Simulation summary

Formula & Space group & Theory & Remark & Result \\
\hline
FeIrLaO$_6$ & No. 149 & r2SCAN+U & has imaginary modes; may be too low, without LO-TO splitting & highest phonon frequency 728 cm-1 \\
Ge3(PO4)F3 & P1 & r²SCAN & - & highest phonon frequency 1118 cm-1; highest longitudinal phonon frequency at gamma 1118 cm-1; mean phonon frequency 350 cm-1; Debye temperature of the mean phonon frequency 672 K; widest phonon gap 324 cm-1; zero point energy 65.1 meV/atom \\